DFT results

* adsorbate-free TiN(100), reaction SiH2I2 → SiH2I* + I* (dissociative adsorption), periodic surface cell, 1.16 nm²: r2SCAN+rVV10 (remark: its electronic state is in doubt) Bader charge of the reacting Ti atom at the transition state 1.87 e, Bader charge of the reacting Si atom at the transition state 1.38 e, Bader charge of the reacting I atom at the transition state -0.60 e